Computed values

- amorphous SiO2 with 4.1 F per nm², etch step (*O)SiF3 + HCl(g) → *OH + SiClF3(g) (HCl breaking the last Si-O back bond; once the site has reacted with 1 HF), at the Si that starts bonded to F at 1.56, F at 1.57, F at 1.57 and O at 1.61 Å, whose 1.61 Å bond breaks, 1.45 nm² cell: r2SCAN+rVV10 (remark: one edge is a state of the slab's back; one patch of a glass that a learned potential made; one site of one small amorphous model; the surface is metastable, as it has a lower form) highest occupied level of the slab (before the step, relative to vacuum) -8.87 eV, lowest unoccupied level of the slab (before the step, relative to vacuum) -2.41 eV, highest occupied level of the slab (after the step, with any gaseous product gone, relative to vacuum) -8.95 eV